K2SnAs2O6 (P-3m1) by r2SCAN with spin–orbit coupling => valence spin splitting 0.00 meV, valence spin splitting coefficient α 0.00 eV Å, conduction spin splitting 0.00 meV, conduction spin splitting coefficient α 0.00 eV Å
OsIrBaO₆ (Imma) by r²SCAN => net moment 0.00 μB/atom